Computed values

[DFT-r2SCAN] Nb2O10Zr3 (C2/m): volume per atom = 10.7 A^3/atom
[DFT-PBE] orthorhombic BaO3Ti, -4.5% isotropic strain within the (010) plane: softest optical mode frequency at q = 0 (negative if unstable) = 145.0 cm⁻¹, ε∞ (isotropic average) = 5.857, long-wavelength refractive index n∞ averaged over polarisation directions = 2.420 [expt.: unstrained BaO3Ti (P4mm): electronic permittivity = 5.76 (approximate, square of visible refractive index 2.4); unstrained BaO3Ti (orthorhombic, Amm2): refractive index = 2.395 (at 589 nm, least principal value)]
[DFT-PBE] B2CaO6Sn (R-3), 16 GPa: ΔV/V = -10.69 %
[rev-vdW-DF2] Pt3Se4Te2 (P3m1), -2% isotropic strain within the (0001) plane: N(E) within ~0.2 eV of EF = 0.346 states/eV per atom, elastic strain energy = 9.065 meV atom⁻¹, average in-plane stress (tensile positive) = -3.284 GPa
[r2SCAN+rVV10] SnMoSe4 (P-6m2): calculated energy gap = 0.00 eV
[DFT-PBE] Mn3MoO8 (P2/m): length of lattice vector a = 4.555 Å, lattice constant b = 2.870 Å, cell parameter along the c axis = 9.099 Å, mass density = 5.428 g/cm³, mean NN distance = 1.907 Å, conventional unit cell angle β = 90.91 degrees
[PET-MAD-S 1.6 (machine-learned potential)] ordered Sc0.8Al0.2N (C2/m): volume per atom = 10.7 A^3/atom
[DFT-PBE] MoSeTe, atomically thin sheet, in-plane εxx = εyy = +1.2% (remark: doubtful): ionization potential = 5.55 eV
[DFT-r2SCAN] Mg2CdZn2Te5 (Imm2): volume per atom = 31.9 A^3/atom
[DFT (LDA)] GeHf2O8Zr (Amm2): volume per atom = 10.5 A^3/atom
[DFT-PBEsol] AlRe2 (I4/mmm), fixed Au2Al cell: mean NN distance = 2.744 Å, average distance from the Re site to its 14 nearest neighbors = 2.944 Å
[vdW-DF-cx] ordered WS1.25Te0.75 (P3m1), ε_[1-100] = +2%, uniaxial: calculated energy gap = 0.00 eV
[MACE-MPA-0 (machine-learned potential)] hcp Cu (P63/mmc): ΔE vs. BCC = -30.88 meV atom⁻¹
[DFT-PBEsol] Hf4CN2 (I-4m2), -2.4% biaxial strain in the (100) plane, other dimensions held: mean NN distance = 2.178 Å, smallest first-neighbour distance of nitrogen = 2.140 Å, first-shell N bond distance (max.) = 2.258 Å
[PBE+D3(BJ)] AuCu7O4 (C2/m): calculated energy gap = 0.35 eV
[DFT-PBEsol] rock-salt NaCl (Fm-3m), +1% uniaxial strain along [001]: mass density = 2.202 g/cm³, mean NN distance = 2.793 Å, smallest first-neighbour distance of chlorine = 2.793 Å, first-shell Cl bond distance (max.) = 2.825 Å, average Poisson strain = -0.164 % [expt.: unstrained NaCl (Fm-3m): density = 2.16 g/cm³ (300 K)]
[PET-OMAD-S (machine-learned potential)] C2GePb3 (P3m1) (remark: without LO-TO splitting): top zone-centre optical mode = 476 cm⁻¹
[PBE0@PBE] BeS4Zn3 (P3m1), +2% isotropic strain within the (11-20) plane: calculated Eg (direct) = 4.247 eV
[WC+SOC] CoTi (Pm-3m), fixed CoFe cell (remark: doubtful): net magnetic moment μ = 0.00 μ_B/atom
[PBE+D3(BJ)] Pt2Se6Zr (P-3m1), ε_[1-100] = +1%, uniaxial: length of lattice vector a = 3.768 Å, cell parameter along the c axis = 15.84 Å, mass density = 8.198 g/cm³, mean NN distance = 2.576 Å, smallest first-neighbour distance of selenium = 2.514 Å, first-shell Se bond distance (max.) = 2.701 Å
[DFT-PBEsol] SnTi2Zn (Pmmm), 4.5 GPa: volume per atom = 16.1 A^3/atom
[SevenNet-l3i5 (machine-learned potential)] AlLu2O6Ti (Fm-3m): volume per atom = 10.7 A^3/atom
[DFT-PBE] benitoite-type BaO9Si3Zr, -4.5% isotropic strain within the (0001) plane: volume per atom = 13.9 A^3/atom
[DFT-PBEsol] willemite-II N4Si3, -0.5% isotropic strain within the (001) plane: mass density = 3.481 g/cm³, mean NN distance = 1.744 Å, smallest first-neighbour distance of silicon = 1.744 Å, first-shell Si bond distance (max.) = 1.745 Å, strain along the (001) plane normal = 0.549 % [expt.: unstrained N4Si3 (phase not stated): density = 3.2 g/cm³]
[DFT-r2SCAN] CoZrF6 (Fm-3m), on the lattice of CrZrF6: N(E) within ~0.2 eV of EF = 0.925 states/eV per atom, spin polarization around the Fermi energy = -100 %, maximum local spin moment = 2.786 μB
[DFT (LDA)] BSb2Sc (P3m1) (remark: without LO-TO splitting): top zone-centre optical mode = 571 cm⁻¹
[DFT (LDA)] ScGe2SbTe5 (P3m1), at 6 GPa: volume per atom = 25.3 A^3/atom
[DFT-r2SCAN] CoRhAl2 (P4/mmm) (remark: doubtful: it includes the strain energy of another functional's geometry): ΔHf = -0.85 eV per atom
[DFT (LDA)] ordered Si3.5Ge0.5C3 (R3m), 4 GPa: N(E) within ~0.4 eV of EF = 0.125 states/eV per atom
[DFT-PBEsol] CdPb2SSe2 (Immm): volume per atom = 25.6 A^3/atom
[PET-OMAD-S (machine-learned potential)] HfSiC2 (P3m1): ΔHf = -0.09 eV per atom
[DFT-PBE] SnPbHf2O6 (Amm2), -1% biaxial strain in the (010) plane: direction-averaged hole mass mh (harmonic mean) = 0.562 m0